r2SCAN+rVV10 predicts that InHg2AgTe4 (space group I-42m, no. 121) has an atomic volume of 34.1 Å³/atom. r²SCAN gives Ir2YP2 (space group P4/nmm, no. 129) an atomic volume of 16.0 Å³/atom. r²SCAN gives EuSeO4 (space group I41/a, no. 88) an atomic volume of 13.6 Å³/atom. r2SCAN+U gives CrRbCl3 (space group C2/c, no. 15) an atomic volume of 27.2 Å³/atom.